Computed values

Nb2Ir6Al3Si (I4mm, tetragonal) by r2SCAN (remark: doubtful) -> ΔH_mix relative to NbIr3Al2 (P4/mmm) and NbIr3Si2 (P4/mmm) -38.68 meV/atom